First-principles data

compound, symmetry, case, method, remark, principal ²⁹Si hyperfine value (smallest in size) [MHz], principal ²⁹Si hyperfine value (middle in size) [MHz], principal ²⁹Si hyperfine value (largest in size) [MHz]
diamond cubic elemental silicon, Fd-3m, "point defect Be(i), charge +1, spin 1/2, about D3d symmetry, nucleus: Si with 4 Si at 2.35 to 2.37 Å, 4.47 Å from the atom with the most spin, mean of 6 alike", HSE06, the isotropic part lacks core polarization, -19.2, -19.9, -20.7
4H-carborundum, -, "complex of vanadium substituting for silicon and scandium substituting for silicon, 4H polytype, charge -1, spin 1/2, on the quasi-cubic site of Si and the quasi-cubic site of Si, about C1 symmetry, nucleus: Si with 4 C at 1.82 to 1.89 Å, 3.14 Å from the atom with the most spin", HSE06, the isotropic part lacks core polarization, -27.1, -27.5, -33.4